{"compound": "CH3CH2CH2* dissociation to CH3CHCH2* + H* at the (100) surface of rhodium", "method": "rev-vdW-DF2", "stretched C-H bond length in the TS geometry (bond breaking) [Å]": 1.46, "abs(ν_imag) at the TS, rigid slab [1/cm]": 778, "transition-state net Bader charge of the adsorbate [e]": -0.06, "ZPE difference between transition state and initial state [eV]": -0.10}